With PBEsol on HSE06 geometries, we obtain for the calcium-tungsten pair (Ca_Hf–W_Hf) in monoclinic HfO2 (charge +1, spin 1/2, about C1 symmetry, nucleus: W with 7 O at 1.81 to 2.30 Å, part of the defect, 3.76 Å from the atom with the most spin) (remark: transition-metal guests' couplings missed their lab check; this charge is never the stable one; the isotropic part lacks core polarization) an anisotropic ¹⁸³W hyperfine coupling constant b (A∥ = a + 2b) of -0.09 MHz.